| Crystal | Case | Method | Remark | Result |
|---|---|---|---|---|
| amorphous In-Ga oxide (In:Ga = 1:5) | Ga atom (bonded to 5 O; 3.26 Å from the defect) at interstitial H (charge -1; as a hydroxyl; nearest metals Ga at 2.5 Å, In at 2.7 Å, Ga at 2.7 Å, Ga at 2.9 Å and Ga at 2.9 Å) | r2SCAN | such values missed their lab check; a learned potential made the glass; metals trap two of the electrons, and in HSE06 such forms are almost never as stable as charge +1 | gallium-71 quadrupolar coupling C_Q 8.8 MHz; electric-field-gradient (EFG) asymmetry η 0.74 |
| amorphous oxide with a metal composition of In:Ga:Zn = 1:2:1 | Ga atom (bonded to 4 O; 2.85 Å from the defect) at an O vacancy (charge +2; the missing O was bonded to 1 In, 1 Ga and 1 Zn; nearest metals Zn at 2.5 Å, In at 2.8 Å, Ga at 2.9 Å, Ga at 3.2 Å and Zn at 3.3 Å) | HSE06 on r²SCAN geometries | such values missed their lab check; a learned potential made the glass | gallium-71 quadrupolar coupling C_Q 23.0 MHz |
| amorphous form of Ga2O3 | Ga atom (bonded to 5 O; 3.42 Å from the defect) at interstitial H (charge -1; as a hydroxyl; nearest metals Ga at 2.5 Å, Ga at 2.5 Å, Ga at 2.7 Å, Ga at 2.9 Å and Ga at 3.1 Å) | HSE06 on r²SCAN geometries | such values missed their lab check; a learned potential made the glass; metals trap two of the electrons | gallium-71 quadrupolar coupling C_Q -15.2 MHz |
| amorphous InGaZnO4 (cooled at 3 K/ps) | Ga atom (bonded to 4 O; 3.40 Å from the defect) at an O vacancy (charge +2; the missing O was bonded to 1 In and 1 Ga; nearest metals In at 2.3 Å, Zn at 2.9 Å, Ga at 3.1 Å, In at 3.2 Å and In at 3.3 Å) | r2SCAN | such values missed their lab check; a learned potential made the glass; includes a lasting rearrangement of the glass | gallium-71 quadrupolar coupling C_Q 17.2 MHz; electric-field-gradient (EFG) asymmetry η 0.87 |
| amorphous oxide with a metal composition of In:Ga:Zn = 2:3:1 | Ga atom (bonded to 4 O; 3.51 Å from the defect) at an O vacancy holding one H (charge -1; as H on metal; the missing O was bonded to 2 In and 2 Ga; nearest metals Ga at 1.8 Å, In at 2.4 Å, Ga at 2.5 Å, In at 3.1 Å and In at 3.3 Å) | HSE06 on r²SCAN geometries | such values missed their lab check; a learned potential made the glass; it may ionize in a larger cell; metals trap two of the electrons, and in HSE06 such forms are almost never as stable as charge +1 | gallium-71 quadrupolar coupling C_Q -23.3 MHz |
| amorphous oxide of Ga and Zn in the atomic ratio 5:1 | Ga atom (bonded to 4 O at 1.80 to 1.97 Å), pristine structure from quench run 7 | r2SCAN | such values missed their lab check; a learned potential made the glass | gallium-71 quadrupolar coupling C_Q 23.7 MHz; electric-field-gradient (EFG) asymmetry η 0.15 |
| amorphous oxide with a metal composition of In:Ga:Zn = 2:1:3 | Ga atom (bonded to 4 O; 3.34 Å from the defect) at an O vacancy holding one H (charge -1; as H on metal; the missing O was bonded to 1 In and 3 Zn; nearest metals In at 1.6 Å, Zn at 2.0 Å, Zn at 2.0 Å, Zn at 2.2 Å and Zn at 3.1 Å) | LAK on r²SCAN geometries | such values missed their lab check; a learned potential made the glass; it may ionize in a larger cell; metals trap two of the electrons, and in HSE06 such forms are almost never as stable as charge +1 | gallium-71 quadrupolar coupling C_Q 12.2 MHz |
| amorphous oxide with a metal composition of In:Ga:Zn = 3:2:1 | Ga atom (bonded to 4 O; 3.25 Å from the defect) at an O vacancy (charge +2; the missing O was bonded to 1 In, 2 Ga and 1 Zn; nearest metals In at 2.3 Å, Zn at 2.4 Å, Ga at 2.6 Å, Ga at 2.7 Å and Ga at 3.1 Å) | r2SCAN | such values missed their lab check; a learned potential made the glass; the sign means little, as η is near 1 | gallium-71 quadrupolar coupling C_Q -18.8 MHz; electric-field-gradient (EFG) asymmetry η 0.93 |